Ni5Mn3 (Cmmm)
functional: r2SCAN meta-GGA
real part ε_1 of the complex permittivity for 633 nm light: 3.1
imaginary relative permittivity (2nk) at 633 nm: 46

Zn2Zr3La2 (R3m)
functional: r2SCAN meta-GGA
real part ε_1 of the complex permittivity for 633 nm light: -2.9
imaginary relative permittivity (2nk) at 633 nm: 26

Au2P2Se6 (C2/m)
functional: r2SCAN+rVV10
real part ε_1 of the complex permittivity for 633 nm light: 7.5
imaginary relative permittivity (2nk) at 633 nm: 4.4

CaZnGa4 (Cmcm)
functional: r2SCAN meta-GGA
real part ε_1 of the complex permittivity for 633 nm light: -22
imaginary relative permittivity (2nk) at 633 nm: 28

Cu5Pd4Fe (P4/mmm)
functional: r2SCAN meta-GGA
real part ε_1 of the complex permittivity for 633 nm light: -7.2
imaginary relative permittivity (2nk) at 633 nm: 21

Nb3Mo4 (R-3)
functional: r2SCAN meta-GGA
real part ε_1 of the complex permittivity for 633 nm light: -3.1
imaginary relative permittivity (2nk) at 633 nm: 22

Zn3Rh (I4/mmm)
functional: r2SCAN meta-GGA
real part ε_1 of the complex permittivity for 633 nm light: 0.67
imaginary relative permittivity (2nk) at 633 nm: 10

ordered CaIrIn1.5Al0.5 (Cm)
functional: r2SCAN meta-GGA
real part ε_1 of the complex permittivity for 633 nm light: -2.1
imaginary relative permittivity (2nk) at 633 nm: 15

HfTiPd2 (P4/mmm)
functional: r2SCAN meta-GGA
real part ε_1 of the complex permittivity for 633 nm light: -9.0
imaginary relative permittivity (2nk) at 633 nm: 14

BaSrSn2Sb (Imm2)
functional: r2SCAN+rVV10
real part ε_1 of the complex permittivity for 633 nm light: 5.1
imaginary relative permittivity (2nk) at 633 nm: 13

ScCeSb (I4/mmm)
functional: r2SCAN+rVV10
real part ε_1 of the complex permittivity for 633 nm light: 5.7
imaginary relative permittivity (2nk) at 633 nm: 7.9

Sn3InNi (C2/m)
functional: r2SCAN meta-GGA
real part ε_1 of the complex permittivity for 633 nm light: -20
imaginary relative permittivity (2nk) at 633 nm: 36

Zn2IrNi (P4/mmm)
functional: r2SCAN meta-GGA
real part ε_1 of the complex permittivity for 633 nm light: -3.7
imaginary relative permittivity (2nk) at 633 nm: 23

Pd6Y2B (Fm-3m)
functional: r2SCAN meta-GGA
real part ε_1 of the complex permittivity for 633 nm light: 2.3
imaginary relative permittivity (2nk) at 633 nm: 20

Ga8Zn6Ag (R-3)
functional: r2SCAN meta-GGA
real part ε_1 of the complex permittivity for 633 nm light: -35
imaginary relative permittivity (2nk) at 633 nm: 36

Ga2Ca3Si2 (C2/m)
functional: r2SCAN meta-GGA
real part ε_1 of the complex permittivity for 633 nm light: 4.1
imaginary relative permittivity (2nk) at 633 nm: 14

Ti2ZrSe6 (C2/m)
functional: r2SCAN+rVV10
real part ε_1 of the complex permittivity for 633 nm light: -1.7
imaginary relative permittivity (2nk) at 633 nm: 11

Ta5Si3N (P63/mcm)
functional: r2SCAN meta-GGA
real part ε_1 of the complex permittivity for 633 nm light: -3.0
imaginary relative permittivity (2nk) at 633 nm: 25

Y2RhPd (Fm-3m)
functional: r2SCAN meta-GGA
real part ε_1 of the complex permittivity for 633 nm light: -4.7
imaginary relative permittivity (2nk) at 633 nm: 10

PdPt15Zn4 (P4/mmm)
functional: r2SCAN meta-GGA
real part ε_1 of the complex permittivity for 633 nm light: -14
imaginary relative permittivity (2nk) at 633 nm: 22

NdRhGe2 (Cmcm)
functional: r2SCAN meta-GGA
real part ε_1 of the complex permittivity for 633 nm light: -1.3
imaginary relative permittivity (2nk) at 633 nm: 15

Ga4CuRu3 (Pmmm)
functional: r2SCAN meta-GGA
real part ε_1 of the complex permittivity for 633 nm light: 5.3
imaginary relative permittivity (2nk) at 633 nm: 18

Ag2BaSb2 (P4/nmm)
functional: r2SCAN+rVV10
real part ε_1 of the complex permittivity for 633 nm light: 11
imaginary relative permittivity (2nk) at 633 nm: 9.3

Ti3Nb2Pt (Cmmm)
functional: r2SCAN meta-GGA
real part ε_1 of the complex permittivity for 633 nm light: -5.5
imaginary relative permittivity (2nk) at 633 nm: 24

BiFeYLa2 (P4/mmm)
functional: r2SCAN+rVV10
real part ε_1 of the complex permittivity for 633 nm light: 3.9
imaginary relative permittivity (2nk) at 633 nm: 19

Pd3Ba3Ge (Cmcm)
functional: r2SCAN meta-GGA
real part ε_1 of the complex permittivity for 633 nm light: -0.04
imaginary relative permittivity (2nk) at 633 nm: 11

L12 RhMn3
functional: r2SCAN meta-GGA
real part ε_1 of the complex permittivity for 633 nm light: 1.2
imaginary relative permittivity (2nk) at 633 nm: 28

Zn2TaTi (P4/mmm)
functional: r2SCAN meta-GGA
real part ε_1 of the complex permittivity for 633 nm light: 2.6
imaginary relative permittivity (2nk) at 633 nm: 18

Ti2NbMn (P4/mmm)
functional: r2SCAN meta-GGA
real part ε_1 of the complex permittivity for 633 nm light: 4.4
imaginary relative permittivity (2nk) at 633 nm: 28

Ga3Ir (Cmcm)
functional: r2SCAN meta-GGA
real part ε_1 of the complex permittivity for 633 nm light: 5.7
imaginary relative permittivity (2nk) at 633 nm: 19

In16Ni3Y4 (P4/mmm)
functional: r2SCAN meta-GGA
real part ε_1 of the complex permittivity for 633 nm light: -4.2
imaginary relative permittivity (2nk) at 633 nm: 32

CaSn3Se4 (Cmmm)
functional: r2SCAN+rVV10
real part ε_1 of the complex permittivity for 633 nm light: 17
imaginary relative permittivity (2nk) at 633 nm: 15